According to r2SCAN+rVV10, Li<sub>2</sub>BeGeO<sub>4</sub> (space group C222<sub>1</sub>, No. 20) has a density of 3.48 g/cm³, an energy above competing phases of 16 meV/atom and a cohesive energy of 5.21 eV/atom.